formula, space group, theory, remark, mixing energy relative to AuCu and TiCu in the P4/mmm structure [meV per atom]
Cu₂AuTi, #225, PBEsol, doubtful: the cell and its end members may not have kept one structure, -155.7